Computed values

We ran DFT-PBEsol on HfNb3N4 in Pmm2 and found that its E_form is -1.4 eV/atom.